{"compound": "PtNiAl3", "space_group": "P3m1", "method": "r²SCAN+rVV10", "DOS within ~0.4 eV of E_F [states/eV per atom]": 0.219}
{"compound": "HfRuNiZn", "space_group": "Pmmm", "method": "HSE12", "DOS within ~0.4 eV of E_F [states/eV per atom]": 0.157, "arithmetic mean of the Voigt and Reuss shear moduli [GPa]": 84.68, "E_Hill [GPa]": 220.1, "Poisson's ratio from the Hill-averaged bulk and shear moduli": 0.300}
{"compound": "ScPdCuSn", "space_group": "F-43m", "system": "neutral H interstitial, 32-atom cell, from the pure elements", "method": "MACE-MPA-0 (machine-learned potential)", "E_form [eV]": 0.54}
{"compound": "Hg2Zn3SeS2Te2", "space_group": "Cm", "method": "PET-OMat-S (machine-learned potential)", "arithmetic mean of the Voigt and Reuss shear moduli [GPa]": 20.28, "E_Hill [GPa]": 53.18, "frequency of the highest optical mode at Γ in the computed cell [cm^-1]": 277.6, "Hg2Zn3Se3Te2–Hg2Zn3S3Te2 mixing energy (Cm endmembers as reference) [meV atom⁻¹]": 1.387, "Poisson's ratio from the Hill-averaged bulk and shear moduli": 0.311, "isotropic aggregate V_P [km/s]": 3.477}
{"compound": "(110) SnTe2 surface", "space_group": "Pa-3", "system": "10.6 Å thick film", "method": "DFT (LDA)", "ionisation energy [eV]": 4.43}
{"compound": "half-Heusler TiPtGe", "space_group": "F-43m", "method": "RS-DDH", "calculated widest band gap in the vicinity of the Fermi level [eV]": 1.312, "calculated electronic gap between occupied and empty levels [eV]": 1.312}
{"compound": "Ni2Cu5Al", "space_group": "Pbam", "system": "V_Ni⁰ center, 32-atom simulation cell, with respect to the elemental phases", "method": "SevenNet-0 (machine-learned potential)", "E_form [eV]": 0.99}
{"compound": "La2Rh2Au", "space_group": "Cmmm", "system": "neutral La vacancy, 25-atom cell, from the pure elements", "method": "DFT-HSE06", "remark": "doubtful: it includes the strain energy of another functional's geometry", "E_form [eV]": 3.98}
{"compound": "Pb3SnSe2Te2", "space_group": "P1", "system": "Bi_Te center (next to 4 Pb and 2 Sn), site fraction 1/8", "method": "MACE-MPA-0 (machine-learned potential)", "energy of substitution [eV]": 1.20}
{"compound": "TaV2Ge6", "space_group": "C222", "system": "Hf substituting for V, 1 in 8", "method": "optB86b-vdW", "remark": "doubtful: it includes the strain energy of another functional's geometry", "energy of substitution [eV]": -0.82}
{"compound": "(100) Na2CdSnS4 surface", "space_group": "I-4", "system": "9.7 Å thick film", "method": "DFT-PBEsol", "surface energy per unit area [J m⁻²]": 0.36}
{"compound": "(010) Ti3Cu2Al4 surface", "space_group": "C2/m", "system": "4.2 Å thick film", "method": "DFT-HSE06", "work function φ [eV]": 4.52}
{"compound": "Y3Mn2Ge7", "space_group": "P2/m", "system": "neutral Ge vacancy (site 2 of 4), 24-atom cell", "method": "DFT-PBEsol", "remark": "doubtful", "largest displacement magnitude among host-lattice atoms [Å]": 0.207}
{"compound": "(110) Sc4AuGa3 surface", "space_group": "P4/mmm", "system": "4.7 Å thick film", "method": "DFT-HSE06", "remark": "doubtful: it includes the strain energy of another functional's geometry", "surface energy per unit area [J m⁻²]": 1.25}
{"compound": "YLu3S4Te2", "space_group": "C2", "method": "PET-OMat-S (machine-learned potential)", "cell volume per atom [Å^3/atom]": 28.9}
{"compound": "NpTe", "space_group": "Fm-3m", "method": "DFT (LDA)", "DOS within ~0.2 eV of E_F [states/eV per atom]": 4.513, "⟨v_F⟩ [10⁵ m/s]": 0.768, "DOS spin polarization near E_F [%]": 89.10, "largest on-site spin moment [μB]": 3.812}
{"compound": "(110) Fe6Co surface", "space_group": "I4/mmm", "system": "9.9 Å thick film", "method": "DFT-r2SCAN", "calculated energy band gap [eV]": 0.00}
{"compound": "(110) Ba4PoI4 surface", "space_group": "C2/m", "system": "9.2 Å thick film", "method": "DFT-r2SCAN", "calculated minimum direct band gap [eV]": 0.258}
{"compound": "Al", "space_group": "P4132", "system": "(001) surface, 8.7 Å film", "method": "DFT-r2SCAN", "surface energy per unit area [J m⁻²]": 0.93, "observed": "Al (Fm-3m): mean surface energy 0.98 J/m² (crystal-vapor)"}
{"compound": "Ir8In", "space_group": "I4/mmm", "system": "Cu substituting for Ir (next to 2 In and 10 Ir), 1 in 24", "method": "DFT-r2SCAN", "energy of substitution [eV]": 0.01}
{"compound": "Pd6Sn2Si", "system": "slab model of the (10-10) surface, ~12 Å thick, indexed on the ordered crystal's axes", "method": "DFT-PBEsol", "DOS within ~0.2 eV of E_F [states/eV per atom]": 0.316}
{"compound": "Sc2BiSbTe6", "space_group": "P1", "system": "As substituting for Te (site 4 of 6), 1 in 18", "method": "HSE06+D3(BJ)", "remark": "doubtful", "calculated widest band gap in the vicinity of the Fermi level [eV]": 0.487}
{"compound": "(110) InGa2Sb3 surface", "space_group": "C2221", "system": "12.0 Å thick film", "method": "DFT-PBEsol", "DOS within ~0.2 eV of E_F [states/eV per atom]": 0.416}
{"compound": "InGaP2", "space_group": "Cm", "system": "(010) surface, 6.0 Å film", "method": "r²SCAN+SOC", "electron affinity χ [eV]": 4.69}
{"compound": "La6RuIr2Rh", "space_group": "R3", "system": "Zr_La center (site 2 of 2), site fraction 1/18", "method": "MACE-MPA-0 (machine-learned potential)", "energy of substitution [eV]": 0.55}
{"compound": "Co4Ag4CuRu3", "space_group": "Cm", "method": "DFT-HSE06", "calculated energy band gap [eV]": 0.00}
{"compound": "(110) TaRhCoZn surface", "space_group": "F-43m", "system": "6.4 Å thick film", "method": "DFT-HSE06", "calculated energy band gap [eV]": 0.00}
{"compound": "RbKCd2As2", "space_group": "P-3m1", "method": "HISS", "calculated minimum direct band gap [eV]": 0.697, "hole effective mass m_h* harmonically averaged over directions [m₀]": 0.107}
{"compound": "PdSnTe4", "space_group": "P21/c", "method": "PET-MAD-S 1.6 (machine-learned potential)", "arithmetic mean of the Voigt and Reuss shear moduli [GPa]": 9.99, "E_Hill [GPa]": 27.77, "frequency of the highest optical mode at Γ in the computed cell [cm^-1]": 152.7, "Poisson's ratio from the Hill-averaged bulk and shear moduli": 0.389, "isotropic aggregate V_P [km/s]": 2.855, "speed of sound (shear waves, polycrystal) [km/s]": 1.215}
{"compound": "Ru2Al3", "space_group": "I4/mmm", "system": "Ag_Al center (next to 6 Al and 8 Ru), site fraction 1/15", "method": "DFT-r2SCAN", "lattice parameter along the a axis [Å]": 3.097, "lattice parameter c [Å]": 14.28, "mean dopant-site bond length (CN = 14) [Å]": 2.822, "relative variation of the volume per atom [%]": 1.319}
{"compound": "TiNbCN", "space_group": "I41md", "system": "Sb_Nb center, site fraction 1/8", "method": "PET-OMat-S (machine-learned potential)", "energy of substitution [eV]": 5.92}
{"compound": "CrCu7", "space_group": "Fm-3m", "method": "DFT-PBEsol", "lattice parameter along the a axis [Å]": 7.213}